First-principles data

Task: estimate the PBEsol+U result for Cu-site Fe in triclinic CuWO4 (1 in 4) (remark: not the ground state).
Answer: net spin magnetization integrated over the cell 7 μB and max. atomic spin moment ms 4.111 μB

Q: What does r²SCAN give for CuAl5(110) surface (Pmmm, #47) (6.7 Å film)?
A: The N(E) within ~0.2 eV of EF is 0.453 states/eV per atom.

Q: What does r²SCAN+SOC give for Zn-site Ga in Zr3Pd3Zn2Al (Cm, #8) (1 in 12)?
A: The N(E) within ~0.4 eV of EF is 0.606 states/eV per atom.

Task: estimate the r²SCAN+D4 result for Rb2TeCl2Br4(101) surface (I4/m, #87) (12.2 Å film).
Answer: E_vac − E_CBM 3.77 eV

Task: estimate the PET-MAD-S 1.6 (machine-learned potential) result for Sr2Ir3CuGa4 (P-4m2, #115).
Answer: Voigt–Reuss–Hill shear modulus 27.08 GPa, Young's modulus (Voigt–Reuss–Hill average) 74.71 GPa, second-order elastic constant C11 150.0 GPa, second-order elastic constant C12 64.13 GPa, second-order elastic constant C13 90.10 GPa and second-order elastic constant C33 146.7 GPa

Q: What does GGA-PBEsol give for Ge substituting for As in Rb2NaAs (P63/mmc) (1 in 8)?
A: The energy of substitution is 1.82 eV.

Task: estimate the r²SCAN result for S-site Ge (site 1 of 3) in α′-Ga2S3 (Cc, #9) (1 in 24).
Answer: a 11.14 Å, cell length b 6.529 Å, c lattice constant 7.135 Å, ⟨dNN⟩ (dopant site, 3-fold coordination) 2.427 Å and relative change in volume per atom 0.783 %

Q: What does r²SCAN+D3(BJ)-ATM give for a neutral Pt-on-Zn antisite defect (site 2 of 3) in La2Pt3Zn4In (P-4m2, #115) (30-atom cell, from the pure elements) (remark: doubtful: it includes the strain energy of another functional's geometry)?
A: The E_f is -0.13 eV.

Task: estimate the HISS+SOC result for Y2Pt2In3(001) surface (C2/m, #12) (13.6 Å film).
Answer: N(E) within ~0.2 eV of EF 0.450 states/eV per atom

Task: estimate the r²SCAN+SOC result for Pd3Te (I-4, #82).
Answer: formation energy -0.23 eV/atom

Q: What does PET-OMAD-S (machine-learned potential) give for Se-site Br in a sheet of ScSbSeTe2 (1 in 4)?
A: The energy of substitution is 0.04 eV.

Q: What does r²SCAN give for Pt-site Cu in RuPtNi2Al4 (P4/mmm, #123) (1 in 4)?
A: The energy of substitution is 1.75 eV.

Q: What does GGA-PBEsol give for SnGe2SiSeS7 (P1, #1)?
A: The formation energy is -0.40 eV/atom.

Task: estimate the HISS result for Sc3ZnAl2 (P4/mmm, #123).
Answer: N(E) within ~0.2 eV of EF 0.376 states/eV per atom

Task: estimate the HSE12s result for Y6AsSe5(010) surface (C2/m, #12) (6.0 Å film) (remark: doubtful: it includes the strain energy of another functional's geometry).
Answer: γ_surf 0.88 J/m2

Task: estimate the GGA-PBEsol result for Sr4AsP3F4 (Cm, #8) (remark: doubtful: it relaxed to a cell whose proportions differ from the given one's by over 8%).
Answer: cell volume per atom 19.1 Å3/atom